DFT results

compound & space group & system & lab value & method & remark & electron effective mass [mₑ] \\
\hline
SiGeO$_{4}$ & P2$_{1}$ & 2 + 2 superlattice & - & HSE & - & 0.55 \\
Ca$_{2}$Mg$_{4}$Se$_{3}$S$_{3}$ & P2/m & 1 + 1 superlattice & - & LDA & doubtful & 0.43 \\
Al$_{2}$Te$_{3}$ & I4$_{1}$md & - & - & SOGGA & - & 0.35 \\
Ba$_{2}$ZrTiO$_{6}$ & P4mm & 2 + 2 superlattice & - & LDA & - & 0.64 \\
Mg$_{2}$SnSiN$_{4}$ & Cm & 1 + 1 superlattice & - & r²SCAN & - & 0.26 \\
chalcopyrite CuGaSe$_{2}$ & - & - & - & r2SCAN+D3(BJ) & - & 0.08 \\
NaBC & P6$_{3}$/mmc & - & - & GGA-PBEsol & - & 0.40 \\
perovskite KTaO$_{3}$ & - & - & electron mass 0.8 m_e (perovskite, density-of-states, Seebeck coefficient) & GGA-PBEsol & - & 0.39 \\
Zn2HfSnO6 & R3 & 2 + 2 superlattice & - & GGA-PBEsol & - & 0.29 \\
RhBiS & P2$_{1}$3 & - & - & r²SCAN & - & 0.46 \\
Ag$_{2}$AlGaO$_{4}$ & P$\bar{6}$m2 & 2 + 2 superlattice & - & PBEsol+D3 & - & 0.43 \\
Sr3Pb3N2Bi2 & P-3m1 & 2 + 2 superlattice & - & mTASK & doubtful: the gap is so narrow that the bands may be inverted & 0.08 \\
RbKNb2O6 & Amm2 & 1 + 1 superlattice & - & GGA-PBEsol & - & 0.51 \\
Cu$_{2}$InAlS$_{2}$TeSe & P1 & 1 + 1 superlattice & - & r²SCAN & - & 0.15 \\
CsKRbAu3As2 & R-3m & 2 + 2 superlattice & - & GGA-PBEsol & - & 0.23 \\
Li$_{2}$GeSe$_{3}$ & Cc & - & - & r²SCAN & doubtful & 1.03 \\